## Mo(CO)2(NO)(ads) → Mo(CO)(NO)(ads) + CO(ads) on Mo(321)
rev-vdW-DF2 results
remark: the saddle has no imaginary mode on a rigid slab
transition-state Mo–C bond length for the bond being broken: 3.02 Å
net Bader charge of the adsorbate at the transition state: -3.45 e
zero-point energy contribution to the forward activation barrier: -0.01 eV